Q: What does r2SCAN+rVV10 give for Ce dopant on the Hf site at the 180° (100) domain wall in orthorhombic Pca2_1 HfO2 (tetragonal pattern reversed, polar layers in register, charge 0, defect at (0, 0, 0) in the non-polar parent cell, one defect per 51 Å² of wall)?
A: The shortest Ce bond length at the most stable site at the domain wall is 2.11 angstrom, the Bader atomic charge of Ce in the minimum-energy configuration at the domain wall is 2.40 e, the minimum bond length at Ce in the domain where the defect is lowest in energy is 2.11 angstrom and the Bader charge on Ce in the energetically favoured domain is 2.41 e.